Computed values

Within HSE06 on r2SCAN geometries, an O atom (bonded to 2 In, 1 Ga and 1 Zn; 2.91 Å from the defect) at an O vacancy (charge 0; the missing O was bonded to 3 In and 1 Ga; nearest metals In at 1.6 Å, In at 2.2 Å, In at 2.5 Å, Ga at 2.6 Å and Zn at 3.4 Å) in a-InGaZnO₄ (low density, 4.75 g/cc) (remark: such values missed their lab check; a learned potential made the glass) is found to have a ¹⁷O NMR quadrupolar coupling parameter C_Q of 1.07 MHz. Within LAK on r2SCAN geometries, an O atom (bonded to 3 Ga at 1.87 to 1.90 Å) in amorphous In-Ga-Zn-O (In:Ga:Zn = 3:1:1) (no defects, quench #3) (remark: such values missed their lab check; a learned potential made the glass) is found to have a ¹⁷O NMR quadrupolar coupling parameter C_Q of 5.88 MHz. Within HSE06 on r2SCAN geometries, an O atom (bonded to 2 In and 1 Zn; 3.31 Å from the defect) at interstitial H (charge +1; as a hydroxyl; nearest metals In at 2.6 Å, In at 2.7 Å, In at 2.7 Å, Zn at 2.8 Å and Ga at 3.2 Å) in amorphous In-Ga-Zn-O (In:Ga:Zn = 2:1:1) (remark: such values missed their lab check; a learned potential made the glass) is found to have a ¹⁷O NMR quadrupolar coupling parameter C_Q of 4.50 MHz. An O atom (bonded to 2 Ga and 1 Zn; 3.22 Å from the defect) at interstitial H (charge -1; as a hydroxyl; nearest metals Ga at 2.4 Å, Zn at 2.7 Å, Ga at 2.9 Å, In at 3.1 Å and In at 3.2 Å) in amorphous In-Ga-Zn oxide (In:Ga:Zn = 1:3:2) was studied in HSE06 on r2SCAN geometries (remark: such values missed their lab check; a learned potential made the glass; metals trap two of the electrons, and in HSE06 such forms are almost never as stable as charge +1; includes a lasting rearrangement of the glass), where its ¹⁷O NMR quadrupolar coupling parameter C_Q equals 6.08 MHz. An O atom (bonded to 3 In; 2.56 Å from the defect) at interstitial H (charge +1; as a hydroxyl; nearest metals In at 2.6 Å, Zn at 2.6 Å, In at 2.7 Å, In at 2.8 Å and Ga at 3.2 Å) in amorphous In-Ga-Zn-O (In:Ga:Zn = 4:1:1) was studied in LAK on r2SCAN geometries (remark: such values missed their lab check; a learned potential made the glass; the sign means little, as η is near 1), where its ¹⁷O NMR quadrupolar coupling parameter C_Q equals 5.12 MHz.